We ran r2SCAN on the perfect dislocation of pure screw character in boron monophosphide in #216 (Burgers vector 1/2⟨110⟩, line along ⟨110⟩, core structure: glide set, reconstructed with a double period, dipole array with cores 16 Å apart) (remark: the same calculation in HSE06 missed its lab check) and found that its HOMO position above bulk Ev, bulk bandgap 1.42 eV is 0.16 eV and its LUMO energy above the bulk valence-band edge, with a bulk bandgap of 1.42 eV is 1.11 eV. When the (0001) Shockley partial with b = 1/3⟨1-100⟩ and 30° character in gallium mononitride in #186 (Burgers vector 1/3⟨1-100⟩, line along ⟨11-20⟩, glide plane (0001), core structure: Ga core: glide set, with its core atoms paired along the line; N core: glide set, unreconstructed, dipole array with cores 15 Å apart) is calculated with r2SCAN (remark: the same calculation in HSE06 missed its lab check; the cell has little or no gap, so it may not be converged; bands overlap or are partly filled), the topmost filled level over both cores, measured from the top of the bulk valence band, at a bulk gap of 2.37 eV is 1.10 eV and the lowest unoccupied level relative to the bulk VBM (over both cores, bulk band gap 2.37 eV) is 1.09 eV. When 30° Shockley partials in boron nitride in #216 (Burgers vector 1/6⟨112⟩, line along ⟨110⟩, glide plane (111), lowest core structure found, dipole array with cores 12 Å apart) is calculated with dielectric-dependent r²SCAN hybrid on r²SCAN geometries (remark: the same calculation in HSE06 missed its lab check; the cell has little or no gap, so it may not be converged; an electronic state is unsure; bands overlap or are partly filled), the topmost filled level over both cores, measured from the top of the bulk valence band, at a bulk gap of 6.68 eV is 2.24 eV and the lowest unoccupied level relative to the bulk VBM (over both cores, bulk band gap 6.68 eV) is 2.57 eV. We ran LAK on r²SCAN geometries on the extrinsic Frank partial in indium monoarsenide in #216 (Burgers vector 1/3⟨111⟩, line along ⟨110⟩, fault plane (111), lowest core structure found, dipole array with cores 22 Å apart) (remark: the same calculation in HSE06 missed its lab check; the cell has little or no gap, so it may not be converged; bands overlap or are partly filled) and found that its topmost filled level over both cores, measured from the top of the bulk valence band, at a bulk gap of 0.26 eV is 0.46 eV and its lowest unoccupied level relative to the bulk VBM (over both cores, bulk band gap 0.26 eV) is 0.52 eV. We ran HSE06 on r²SCAN geometries on the perfect dislocation of pure screw character in boron monoarsenide in #216 (Burgers vector 1/2⟨110⟩, line along ⟨110⟩, lowest core structure found, dipole array with cores 17 Å apart) (remark: this method missed its lab check) and found that its HOMO position above bulk Ev, bulk bandgap 1.84 eV is 0.11 eV and its LUMO energy above the bulk valence-band edge, with a bulk bandgap of 1.84 eV is 1.38 eV. When the Lomer edge dislocation in GaSb in F-43m (Burgers vector 1/2⟨110⟩, line along ⟨110⟩, glide plane (001), core structure: 5/7 ring, dipole array with cores 22 Å apart) is calculated with HSE06 on r²SCAN geometries (remark: this method missed its lab check; the cell has little or no gap, so it may not be converged; an electronic state is unsure; the crystal between the cell's cores is strongly sheared), the topmost filled level over both cores, measured from the top of the bulk valence band, at a bulk gap of 0.78 eV is 0.16 eV and the lowest unoccupied level relative to the bulk VBM (over both cores, bulk band gap 0.78 eV) is 0.26 eV. We ran dielectric-dependent r²SCAN hybrid on r²SCAN geometries on the perfect dislocation with an angle of 60° between Burgers vector and line direction in indium monophosphide in #216 (Burgers vector 1/2⟨110⟩, line along ⟨110⟩, glide plane (111), core structure: glide set, with a 5/7 ring and a single period, dipole array with cores 20 Å apart) (remark: the same calculation in HSE06 missed its lab check) and found that its topmost filled level over both cores, measured from the top of the bulk valence band, at a bulk gap of 1.5 eV is 0.24 eV and its lowest unoccupied level relative to the bulk VBM (over both cores, bulk band gap 1.5 eV) is 1.33 eV. When the perfect dislocation of pure screw character in germanium in #227 (Burgers vector 1/2⟨110⟩, line along ⟨110⟩, lowest core structure found, dipole array with cores 20 Å apart) is calculated with dielectric-dependent r²SCAN hybrid on r²SCAN geometries (remark: the same calculation in HSE06 missed its lab check; the cell has little or no gap, so it may not be converged), the HOMO position above bulk Ev, bulk bandgap 0.59 eV is 0.12 eV and the LUMO energy above the bulk valence-band edge, with a bulk bandgap of 0.59 eV is 0.32 eV. When the perfect dislocation with an angle of 60° between Burgers vector and line direction in zinc monosulfide in #216 (Burgers vector 1/2⟨110⟩, line along ⟨110⟩, glide plane (111), lowest core structure found, dipole array with cores 18 Å apart) is calculated with dielectric-dependent r²SCAN hybrid on r²SCAN geometries (remark: the same calculation in HSE06 missed its lab check), the topmost filled level over both cores, measured from the top of the bulk valence band, at a bulk gap of 3.95 eV is 1.03 eV and the lowest unoccupied level relative to the bulk VBM (over both cores, bulk band gap 3.95 eV) is 3.68 eV. When the edge-type threading dislocation in carborundum in #186 (4H polytype, Burgers vector 1/3⟨11-20⟩, line along [0001], glide plane (1-100), lowest core structure found, dipole array with cores 11 Å apart) is calculated with dielectric-dependent r²SCAN hybrid on r²SCAN geometries (remark: the same calculation in HSE06 missed its lab check), the topmost filled level over both cores, measured from the top of the bulk valence band, at a bulk gap of 3.51 eV is 0.43 eV and the lowest unoccupied level relative to the bulk VBM (over both cores, bulk band gap 3.51 eV) is 2.60 eV. When 90° Shockley partials in aluminium arsenide in #216 (Burgers vector 1/6⟨112⟩, line along ⟨110⟩, glide plane (111), core structure: glide set, with the single-period reconstruction, dipole array with cores 20 Å apart) is calculated with r2SCAN (remark: the same calculation in HSE06 missed its lab check; the cell has little or no gap, so it may not be converged; bands overlap or are partly filled), the topmost filled level over both cores, measured from the top of the bulk valence band, at a bulk gap of 1.81 eV is 0.71 eV and the lowest unoccupied level relative to the bulk VBM (over both cores, bulk band gap 1.81 eV) is 0.70 eV. When the perfect dislocation of pure screw character in zinc telluride in #216 (Burgers vector 1/2⟨110⟩, line along ⟨110⟩, core structure: shuffle set, in the middle of a six-membered ring, dipole array with cores 21 Å apart) is calculated with HSE06 on r²SCAN geometries (remark: this method missed its lab check), the HOMO position above bulk Ev, bulk bandgap 2.24 eV is 0.15 eV and the LUMO energy above the bulk valence-band edge, with a bulk bandgap of 2.24 eV is 2.06 eV. We ran dielectric-dependent r²SCAN hybrid on r²SCAN geometries on the 1/2⟨110⟩{001} edge dislocation in gallium monoarsenide in #216 (Burgers vector 1/2⟨110⟩, line along ⟨110⟩, glide plane (001), core structure: 5/7 ring, dipole array with cores 20 Å apart) (remark: the same calculation in HSE06 missed its lab check; the crystal between the cell's cores is strongly sheared) and found that its topmost filled level over both cores, measured from the top of the bulk valence band, at a bulk gap of 1.37 eV is 0.28 eV and its lowest unoccupied level relative to the bulk VBM (over both cores, bulk band gap 1.37 eV) is 0.69 eV. We ran dielectric-dependent r²SCAN hybrid on r²SCAN geometries on 90° Shockley partials in carbon in #227 (Burgers vector 1/6⟨112⟩, line along ⟨110⟩, glide plane (111), core structure: glide set, with the double-period reconstruction, dipole array with cores 12 Å apart) (remark: the same calculation in HSE06 missed its lab check) and found that its HOMO position above bulk Ev, bulk bandgap 5.59 eV is 0.00 eV and its LUMO energy above the bulk valence-band edge, with a bulk bandgap of 5.59 eV is 5.10 eV. When the 30° Shockley partial in ZnSe in F-43m (Burgers vector 1/6⟨112⟩, line along ⟨110⟩, glide plane (111), lowest core structure found, dipole array with cores 19 Å apart) is calculated with HSE06 on r²SCAN geometries (remark: this method missed its lab check), the topmost filled level over both cores, measured from the top of the bulk valence band, at a bulk gap of 2.42 eV is 0.62 eV and the lowest unoccupied level relative to the bulk VBM (over both cores, bulk band gap 2.42 eV) is 2.31 eV. We ran dielectric-dependent r²SCAN hybrid on r²SCAN geometries on the c-type screw dislocation threading along [0001] in aluminium nitride in #186 (Burgers vector [0001], line along [0001], core structure: double 6 ring, with bonds between like atoms, dipole array with cores 19 Å apart) (remark: the same calculation in HSE06 missed its lab check) and found that its HOMO position above bulk Ev, bulk bandgap 6.64 eV is 3.04 eV and its LUMO energy above the bulk valence-band edge, with a bulk bandgap of 6.64 eV is 6.32 eV. When the extrinsic Frank partial in elemental silicon in #227 (Burgers vector 1/3⟨111⟩, line along ⟨110⟩, fault plane (111), core structure: 5/7 ring, with every atom fourfold, dipole array with cores 19 Å apart) is calculated with HSE06 on r²SCAN geometries (remark: this method missed its lab check), the HOMO position above bulk Ev, bulk bandgap 1.15 eV is 0.19 eV and the LUMO energy above the bulk valence-band edge, with a bulk bandgap of 1.15 eV is 0.80 eV. We ran r2SCAN on the perfect dislocation with an angle of 60° between Burgers vector and line direction in aluminium antimonide in #216 (Burgers vector 1/2⟨110⟩, line along ⟨110⟩, glide plane (111), core structure: glide set, with a 5/7 ring and a single period, dipole array with cores 21 Å apart) (remark: the same calculation in HSE06 missed its lab check) and found that its topmost filled level over both cores, measured from the top of the bulk valence band, at a bulk gap of 1.52 eV is 0.23 eV and its lowest unoccupied level relative to the bulk VBM (over both cores, bulk band gap 1.52 eV) is 0.94 eV. We ran r2SCAN on the perfect dislocation with an angle of 60° between Burgers vector and line direction in aluminum monophosphide in #216 (Burgers vector 1/2⟨110⟩, line along ⟨110⟩, glide plane (111), core structure: glide set, with a 5/7 ring and a single period, dipole array with cores 19 Å apart) (remark: the same calculation in HSE06 missed its lab check) and found that its topmost filled level over both cores, measured from the top of the bulk valence band, at a bulk gap of 1.92 eV is 0.66 eV and its lowest unoccupied level relative to the bulk VBM (over both cores, bulk band gap 1.92 eV) is 1.48 eV. When the c-type screw dislocation threading along [0001] in indium mononitride in #186 (Burgers vector [0001], line along [0001], core structure: double 6 ring, with its middle columns unbonded, dipole array with cores 21 Å apart) is calculated with HSE06 on r²SCAN geometries (remark: this method missed its lab check; the cell has little or no gap, so it may not be converged; bands overlap or are partly filled), the HOMO position above bulk Ev, bulk bandgap 0.68 eV is 0.82 eV and the LUMO energy above the bulk valence-band edge, with a bulk bandgap of 0.68 eV is 1.00 eV. When the perfect dislocation of pure screw character in gallium monophosphide in #216 (Burgers vector 1/2⟨110⟩, line along ⟨110⟩, core structure: glide set, reconstructed with a double period, dipole array with cores 19 Å apart) is calculated with HSE06 on r²SCAN geometries (remark: this method missed its lab check), the HOMO position above bulk Ev, bulk bandgap 2.23 eV is 0.17 eV and the LUMO energy above the bulk valence-band edge, with a bulk bandgap of 2.23 eV is 1.85 eV.